Simulation summary

At the r²SCAN level, intermetallic Ag₃Al in P6₃/mmc shows a net spin moment of 0.00 μB per atom.
At the Meep, on r2SCAN level, intermetallic Sc₂RuAg₃ in P4/mmm shows a wire-grid polarisation extinction ratio for 248 nm light of 24.5 dB and a pass-axis transmittance of the wire grid at 248 nm of 49 %.